## Ni₄W (I4/m)
LAK results
remark: not checked against measurements
total Fermi surface area, summed over both spins: 24.7 Å⁻²
Fermi velocity averaged over the Fermi surface: 2.76 ×10⁵ m/s
g(E_F), electronic density of states per atom at the Fermi level: 0.844 states/(eV atom)